Calculated properties

DFT-LDA predicts that a periodic stack of TiO2 and SnO2 (001) layers sharing one rutile lattice (3 and 1 cation planes in turn, stress-free, space group Imma, the ideal rutile cell's axes a ≤ b, single domain at 0 K and fixed strain) (remark: the same calculation in r2SCAN+rVV10 missed its lab check; undoped rutile TiO2 comes out much too soft) has a permittivity between fields of ±1 MV/cm (normal to the layers) of 137, a polarization induced by 1 MV/cm (normal to the layers) of 12.03 μC/cm² and an energy density stored at 1 MV/cm (normal to the layers) of 5.70 J/cm³.
GGA-PBEsol gives a (001) superlattice of anatase TiO2 and SnO2 (1 and 1 cation planes in turn, stress-free, space group I-4m2, the ideal anatase cell's axes a ≤ b, single domain at 0 K and fixed strain) (remark: the same calculation in r2SCAN+rVV10 missed its lab check) a permittivity between fields of ±1 MV/cm (normal to the layers) of 13.7, a polarization induced by 1 MV/cm (normal to the layers) of 1.13 μC/cm² and an energy density stored at 1 MV/cm (normal to the layers) of 0.56 J/cm³.
DFT-LDA gives a (110) superlattice composed of the perovskites SrTiO3 and BaTiO3 (1 and 1 cation planes in turn, stress-free, space group Pm, pseudocubic axes a ≤ b, single domain at 0 K and fixed strain) (remark: the same calculation in r2SCAN+rVV10 missed its lab check; seems to include a switch that may be irreversible; the cell is polar, so this may be a frozen ferroelectric's response; omits the quantum motion that keeps real SrTiO3 non-polar) a permittivity between fields of ±1 MV/cm (normal to the layers) of 311, a polarization induced by 1 MV/cm (normal to the layers, in the stiffer sense) of 7.24 μC/cm², an energy density stored at 1 MV/cm (normal to the layers, in the stiffer sense) of 3.16 J/cm³, a polarization induced by 1 MV/cm (normal to the layers, in the softer sense) of 47.60 μC/cm² and an energy density stored at 1 MV/cm (normal to the layers, in the softer sense) of 3.23 J/cm³.
r²SCAN+rVV10 with PBEsol's Born charges and ε∞ gives rutile TiO2 with 1 Sn for Ti in 8 formula units ((001) film at +2% biaxial strain, space group P1, the ideal rutile cell's axes a ≤ b, single domain at 0 K and fixed strain) (remark: this method missed its lab check; functionals disagree on whether it's polar; the cell is polar, so this may be a frozen ferroelectric's response; undoped rutile TiO2 comes out much too soft) a permittivity between fields of ±1 MV/cm (normal to the film) of 163, a polarization induced by 1 MV/cm (normal to the film, in the stiffer sense) of 13.43 μC/cm² and an energy density stored at 1 MV/cm (normal to the film, in the stiffer sense) of 6.36 J/cm³.
GGA-PBEsol gives anatase TiO2 with 2 Al for Ti and 2 Cl for O in 8 formula units (lowest arrangement found, stress-free, space group P-1, the ideal anatase cell's axes a ≤ b, single domain at 0 K and fixed strain) (remark: the same calculation in r2SCAN+rVV10 missed its lab check) a permittivity between fields of ±1 MV/cm (along b) of 20.6, a polarization induced by 1 MV/cm (along b) of 1.74 μC/cm² and an energy density stored at 1 MV/cm (along b) of 0.86 J/cm³.
GGA-PBEsol predicts that an anatase TiO2 supercell of 16 formula units with 1 Ga and 1 Ta substituting for Ti (lowest arrangement found, stress-free, space group Pmm2, the ideal anatase cell's axes a ≤ b, single domain at 0 K and fixed strain) (remark: the same calculation in r2SCAN+rVV10 missed its lab check) has a permittivity between fields of ±1 MV/cm (along a) of 58.0, a polarization induced by 1 MV/cm (along a) of 5.04 μC/cm² and an energy density stored at 1 MV/cm (along a) of 2.50 J/cm³.
GGA-PBEsol predicts that Ti-site-substituted CaTiO3 in the perovskite structure (4 Zr per 8 f.u.) (single-domain crystal at 0 K modeled by one zero-stress SQS, strain held fixed, space group P1, pseudocubic lattice constants a ≤ b ≤ c) (remark: the same calculation in r2SCAN+rVV10 missed its lab check; the cell is polar, so this may be a frozen ferroelectric's response; r2SCAN+rVV10 overestimates undoped CaTiO3's permittivity) has a permittivity between fields of ±1 MV/cm (along a) of 75.4, a polarization induced by 1 MV/cm (along a, in the stiffer sense) of 6.34 μC/cm², an energy density stored at 1 MV/cm (along a, in the stiffer sense) of 2.98 J/cm³, a polarization induced by 1 MV/cm (along a, in the softer sense) of 6.83 μC/cm² and an energy density stored at 1 MV/cm (along a, in the softer sense) of 3.27 J/cm³.
r²SCAN+rVV10 with PBEsol's Born charges and ε∞ predicts that perovskite SrTiO3 ((001) film at 0% biaxial strain, space group Cc, pseudocubic axes a ≤ b, single domain at 0 K and fixed strain) (remark: this method missed its lab check; functionals disagree on how polar it is; seems to include a switch that may be irreversible; the cell is polar, so this may be a frozen ferroelectric's response; its symmetry isn't settled; omits the quantum motion that keeps real SrTiO3 non-polar) has a permittivity between fields of ±1 MV/cm (normal to the film) of 247, a polarization induced by 1 MV/cm (normal to the film, in the stiffer sense) of 13.50 μC/cm² and an energy density stored at 1 MV/cm (normal to the film, in the stiffer sense) of 4.90 J/cm³.
r²SCAN+rVV10 with PBEsol's Born charges and ε∞ gives BaZrO3 (perovskite) (single-domain (111) film, -2% epitaxial strain, P-1 phase, pseudocubic setting a ≤ b ≤ c, T = 0 K, fixed strain) (remark: not checked against measurements; its symmetry isn't settled) a permittivity between fields of ±1 MV/cm (normal to the film) of 44.6, a polarization induced by 1 MV/cm (normal to the film) of 3.86 μC/cm² and an energy density stored at 1 MV/cm (normal to the film) of 1.91 J/cm³.
GGA-PBEsol gives Ti-site-substituted SrTiO3 in the perovskite structure (1 Zr per 4 f.u.) ((111) film clamped to the lattice of SrRuO3, space group P1, pseudocubic axes a ≤ b ≤ c, single domain at 0 K and fixed strain) (remark: the same calculation in r2SCAN+rVV10 missed its lab check; for one orientation of the dopants; seems to include a switch that may be irreversible; the cell is polar, so this may be a frozen ferroelectric's response; omits the quantum motion that keeps real SrTiO3 non-polar) a permittivity between fields of ±1 MV/cm (normal to the film) of 165, a polarization induced by 1 MV/cm (normal to the film, in the stiffer sense) of 8.08 μC/cm² and an energy density stored at 1 MV/cm (normal to the film, in the stiffer sense) of 3.72 J/cm³.
r²SCAN+rVV10 with PBEsol's Born charges and ε∞ gives BaTiO3 (perovskite) ((001) film clamped to the lattice of SrMoO3, space group Cm, pseudocubic axes a ≤ b, single domain at 0 K and fixed strain) (remark: this method missed its lab check; the cell is polar, so this may be a frozen ferroelectric's response) a permittivity between fields of ±1 MV/cm (normal to the film) of 28.1, a polarization induced by 1 MV/cm (normal to the film, in the stiffer sense) of 2.30 μC/cm² and an energy density stored at 1 MV/cm (normal to the film, in the stiffer sense) of 1.13 J/cm³.
DFT-LDA gives perovskite BaTiO3 ((110) film at 0% biaxial strain, space group R3m, pseudocubic axes a ≤ b, single domain at 0 K and fixed strain) (remark: the same calculation in r2SCAN+rVV10 missed its lab check; seems to include a switch that may be irreversible; the cell is polar, so this may be a frozen ferroelectric's response) a permittivity between fields of ±1 MV/cm (normal to the film) of 326, a polarization induced by 1 MV/cm (normal to the film, in the stiffer sense) of 5.00 μC/cm² and an energy density stored at 1 MV/cm (normal to the film, in the stiffer sense) of 2.35 J/cm³.
r²SCAN+rVV10 with PBEsol's Born charges and ε∞ predicts that the RP-type layered perovskite Ca2HfO4 ((001) film at -2% biaxial strain, space group Pbca, the ideal Ruddlesden-Popper cell's axes a ≤ b, single domain at 0 K and fixed strain) (remark: not checked against measurements) has a permittivity between fields of ±1 MV/cm (normal to the film) of 14.5, a polarization induced by 1 MV/cm (normal to the film) of 1.20 μC/cm² and an energy density stored at 1 MV/cm (normal to the film) of 0.61 J/cm³.
GGA-PBEsol predicts that GdScO3 (perovskite) (film with -2% equibiaxial strain in the (001) plane, P21/m symmetry, axes a_pc ≤ b_pc, monodomain, cell fully clamped, 0 K) (remark: not checked against measurements) has a permittivity between fields of ±1 MV/cm (normal to the film) of 28.6, a polarization induced by 1 MV/cm (normal to the film) of 2.44 μC/cm² and an energy density stored at 1 MV/cm (normal to the film) of 1.22 J/cm³.
GGA-PBEsol predicts that Sn-alloyed anatase TiO2 with 5 Sn on the Ti sublattice per 8 formula units (one quasirandom arrangement, sp. gr. P2, ideal anatase axes labeled so that a ≤ b, monodomain at T = 0 K, cell parameters fixed at zero-stress values) (remark: the same calculation in r2SCAN+rVV10 missed its lab check) has a permittivity between fields of ±1 MV/cm (along b) of 16.8, a polarization induced by 1 MV/cm (along b) of 1.40 μC/cm² and an energy density stored at 1 MV/cm (along b) of 0.70 J/cm³.
r²SCAN+rVV10 with PBEsol's Born charges and ε∞ gives anatase-type TiO2 with 3 Ga on the Ti sublattice and 1 Ga in interstitial positions per 12 formula units (most stable configuration found, cell and ions fully relaxed, P1 symmetry, ideal anatase axes (a ≤ b), single-domain response at fixed strain, T = 0 K) (remark: this method missed its lab check) a permittivity between fields of ±1 MV/cm (along a) of 46.5, a polarization induced by 1 MV/cm (along a, in the stiffer sense) of 3.86 μC/cm², an energy density stored at 1 MV/cm (along a, in the stiffer sense) of 1.87 J/cm³, a polarization induced by 1 MV/cm (along a, in the softer sense) of 4.20 μC/cm² and an energy density stored at 1 MV/cm (along a, in the softer sense) of 2.07 J/cm³.
GGA-PBEsol predicts that Ruddlesden-Popper Ba3Hf2O7 ((001) film at +2% biaxial strain, space group Cmcm, the ideal Ruddlesden-Popper cell's axes a ≤ b, single domain at 0 K and fixed strain) (remark: not checked against measurements; functionals give different space groups) has a permittivity between fields of ±1 MV/cm (normal to the film) of 20.8, a polarization induced by 1 MV/cm (normal to the film) of 1.75 μC/cm² and an energy density stored at 1 MV/cm (normal to the film) of 0.88 J/cm³.
GGA-PBEsol predicts that CaTiO3 (perovskite, 8 f.u. cell, 4 Y in place of Ca, 4 Al in place of Ti) (single-domain crystal at 0 K modeled by one zero-stress SQS, strain held fixed, space group P1, pseudocubic lattice constants a ≤ b ≤ c) (remark: the same calculation in r2SCAN+rVV10 missed its lab check; the perovskite cell's tilts and polarity may come from its cation order; the cell is polar, so this may be a frozen ferroelectric's response; r2SCAN+rVV10 overestimates undoped CaTiO3's permittivity) has a permittivity between fields of ±1 MV/cm (along a) of 38.8, a polarization induced by 1 MV/cm (along a, in the stiffer sense) of 3.32 μC/cm², an energy density stored at 1 MV/cm (along a, in the stiffer sense) of 1.64 J/cm³, a polarization induced by 1 MV/cm (along a, in the softer sense) of 3.37 μC/cm² and an energy density stored at 1 MV/cm (along a, in the softer sense) of 1.67 J/cm³.
DFT-LDA gives anatase TiO2 with 4 Zr for Ti in 8 formula units (one quasi-random cell, stress-free, space group P21, the ideal anatase cell's axes a ≤ b, single domain at 0 K and fixed strain) (remark: the same calculation in r2SCAN+rVV10 missed its lab check; functionals disagree on how polar it is) a permittivity between fields of ±1 MV/cm (along b) of 65.9, a polarization induced by 1 MV/cm (along b, in the stiffer sense) of 4.52 μC/cm², an energy density stored at 1 MV/cm (along b, in the stiffer sense) of 1.90 J/cm³, a polarization induced by 1 MV/cm (along b, in the softer sense) of 6.99 μC/cm² and an energy density stored at 1 MV/cm (along b, in the softer sense) of 2.65 J/cm³.
GGA-PBEsol predicts that rutile TiO2 ((100) film strained 50% of the way to the lattice of RuO2, space group Pnn2, the ideal rutile cell's axes, single domain at 0 K and fixed strain) (remark: the same calculation in r2SCAN+rVV10 missed its lab check; functionals disagree on how polar it is; the field probably drives it into or near another form; the cell is polar, so this may be a frozen ferroelectric's response; undoped rutile TiO2 comes out much too soft) has a permittivity between fields of ±1 MV/cm (normal to the film) of 373, a polarization induced by 1 MV/cm (normal to the film) of 32.92 μC/cm² and an energy density stored at 1 MV/cm (normal to the film) of 22.51 J/cm³.
GGA-PBEsol predicts that SrTiO3 (perovskite, 4 f.u. cell, 1 La in place of Sr, 1 Al in place of Ti) (lowest arrangement found, (111) film at -2% biaxial strain, space group P1, pseudocubic axes a ≤ b ≤ c, single domain at 0 K and fixed strain) (remark: the same calculation in r2SCAN+rVV10 missed its lab check; for one orientation of the dopants; the cell is polar, so this may be a frozen ferroelectric's response; omits the quantum motion that keeps real SrTiO3 non-polar) has a permittivity between fields of ±1 MV/cm (normal to the film) of 77.4, a polarization induced by 1 MV/cm (normal to the film, in the stiffer sense) of 6.42 μC/cm² and an energy density stored at 1 MV/cm (normal to the film, in the stiffer sense) of 3.07 J/cm³.
GGA-PBEsol predicts that rutile TiO2 ((111) film clamped to the lattice of SnO2, space group Cc, the ideal rutile cell's axes a ≤ b, single domain at 0 K and fixed strain) (remark: the same calculation in r2SCAN+rVV10 missed its lab check; the cell is polar, so this may be a frozen ferroelectric's response; undoped rutile TiO2 comes out much too soft) has a permittivity between fields of ±1 MV/cm (normal to the film) of 118, a polarization induced by 1 MV/cm (normal to the film, in the stiffer sense) of 8.61 μC/cm² and an energy density stored at 1 MV/cm (normal to the film, in the stiffer sense) of 4.09 J/cm³.
DFT-LDA predicts that anatase TiO2 with 4 interstitial H and 1 Ti vacancy in 16 formula units (lowest-energy arrangement identified, zero stress, space group P-4, ideal anatase setting with a ≤ b, monodomain, clamped (constant-strain) response at 0 K) (remark: the same calculation in r2SCAN+rVV10 missed its lab check) has a permittivity between fields of ±1 MV/cm (along b) of 51.6, a polarization induced by 1 MV/cm (along b) of 4.48 μC/cm² and an energy density stored at 1 MV/cm (along b) of 2.23 J/cm³.
DFT-LDA gives perovskite SrHfO3 with 1 Sc substituting for Hf and 1 H interstitial per 8 formula units (0 K clamped monodomain response, lowest-energy atomic arrangement found, zero-stress geometry in P1, axes a_pc ≤ b_pc ≤ c_pc) (remark: not checked against measurements) a permittivity between fields of ±1 MV/cm (along c) of 28.9, a polarization induced by 1 MV/cm (along c) of 2.47 μC/cm² and an energy density stored at 1 MV/cm (along c) of 1.23 J/cm³.
GGA-PBEsol gives SrSnO3 (perovskite) (-2% biaxial strain in the (110) film plane, Pnma symmetry, pseudocubic axes a ≤ b, one domain, cell shape and volume fixed, 0 K) (remark: not checked against measurements) a permittivity between fields of ±1 MV/cm (normal to the film) of 16.3, a polarization induced by 1 MV/cm (normal to the film) of 1.36 μC/cm² and an energy density stored at 1 MV/cm (normal to the film) of 0.68 J/cm³.
DFT-LDA gives MgO in the rock-salt structure with Be occupying 2 of the 16 Mg sites in the cell (lowest arrangement found, stress-free, space group Cc, pseudocubic axes a ≤ b ≤ c, single domain at 0 K and fixed strain) (remark: not checked against measurements; r2SCAN+rVV10 misses the rise in permittivity seen in real (Be,Mg)O films) a permittivity between fields of ±1 MV/cm (along b) of 9.93, a polarization induced by 1 MV/cm (along b) of 0.79 μC/cm² and an energy density stored at 1 MV/cm (along b) of 0.40 J/cm³.
r²SCAN+rVV10 with PBEsol's Born charges and ε∞ predicts that rutile TiO2 (C2/c film in (111) orientation, strained toward MoO2 by 25% of the lattice mismatch, ideal rutile axes labeled so that a ≤ b, one domain, fixed lattice vectors, T = 0 K) (remark: this method missed its lab check; undoped rutile TiO2 comes out much too soft) has a permittivity between fields of ±1 MV/cm (normal to the film) of 221, a polarization induced by 1 MV/cm (normal to the film) of 19.46 μC/cm² and an energy density stored at 1 MV/cm (normal to the film) of 9.23 J/cm³.
DFT-LDA gives perovskite SrTiO3 with 1 Hf for Ti in 4 formula units ((001) film at +1% biaxial strain, space group P1, pseudocubic axes a ≤ b, single domain at 0 K and fixed strain) (remark: the same calculation in r2SCAN+rVV10 missed its lab check; for one orientation of the dopants; seems to include a switch that may be irreversible; the cell is polar, so this may be a frozen ferroelectric's response; omits the quantum motion that keeps real SrTiO3 non-polar) a permittivity between fields of ±1 MV/cm (normal to the film) of 158, a polarization induced by 1 MV/cm (normal to the film, in the stiffer sense) of 4.80 μC/cm² and an energy density stored at 1 MV/cm (normal to the film, in the stiffer sense) of 2.24 J/cm³.
DFT-LDA predicts that a (110) superlattice of rutile TiO2 and ZrO2 (3 and 1 cation planes in turn, stress-free, space group P1, the ideal rutile cell's axes a ≤ b, single domain at 0 K and fixed strain) (remark: the same calculation in r2SCAN+rVV10 missed its lab check; the rutile cell can't hold a distortion that may lower it; functionals give different space groups; the cell is polar, so this may be a frozen ferroelectric's response; undoped rutile TiO2 comes out much too soft) has a permittivity between fields of ±1 MV/cm (normal to the layers) of 113, a polarization induced by 1 MV/cm (normal to the layers, in the stiffer sense) of 9.84 μC/cm², an energy density stored at 1 MV/cm (normal to the layers, in the stiffer sense) of 4.71 J/cm³, a polarization induced by 1 MV/cm (normal to the layers, in the softer sense) of 10.01 μC/cm² and an energy density stored at 1 MV/cm (normal to the layers, in the softer sense) of 4.78 J/cm³.
GGA-PBEsol predicts that rutile TiO2 with 1 Ta for Ti and 1 N for O in 8 formula units (lowest arrangement found, stress-free, space group Cm, the ideal rutile cell's axes a ≤ b, single domain at 0 K and fixed strain) (remark: the same calculation in r2SCAN+rVV10 missed its lab check; the cell is polar, so this may be a frozen ferroelectric's response; undoped rutile TiO2 comes out much too soft) has a permittivity between fields of ±1 MV/cm (along c) of 202, a polarization induced by 1 MV/cm (along c, in the stiffer sense) of 14.64 μC/cm², an energy density stored at 1 MV/cm (along c, in the stiffer sense) of 6.54 J/cm³, a polarization induced by 1 MV/cm (along c, in the softer sense) of 20.88 μC/cm² and an energy density stored at 1 MV/cm (along c, in the softer sense) of 9.53 J/cm³.
GGA-PBEsol predicts that rutile-type TiO2 with 1 Sn substituted for Ti per 8 formula units (monodomain P-1 phase in a (101) film epitaxially constrained to the IrO2 lattice, referred to ideal rutile axes, fixed strain, T = 0 K) (remark: the same calculation in r2SCAN+rVV10 missed its lab check; for one orientation of the dopants; undoped rutile TiO2 comes out much too soft) has a permittivity between fields of ±1 MV/cm (normal to the film) of 251, a polarization induced by 1 MV/cm (normal to the film) of 22.14 μC/cm² and an energy density stored at 1 MV/cm (normal to the film) of 6.37 J/cm³.
GGA-PBEsol gives rock-salt MgO with 8 Be for Mg in 16 formula units (one quasi-random cell, stress-free, space group P1, pseudocubic axes a ≤ b ≤ c, single domain at 0 K and fixed strain) (remark: not checked against measurements; the rock-salt cell is probably only metastable; r2SCAN+rVV10 misses the rise in permittivity seen in real (Be,Mg)O films) a permittivity between fields of ±1 MV/cm (along b) of 17.9, a polarization induced by 1 MV/cm (along b, in the stiffer sense) of 1.36 μC/cm², an energy density stored at 1 MV/cm (along b, in the stiffer sense) of 0.66 J/cm³, a polarization induced by 1 MV/cm (along b, in the softer sense) of 1.63 μC/cm² and an energy density stored at 1 MV/cm (along b, in the softer sense) of 0.85 J/cm³.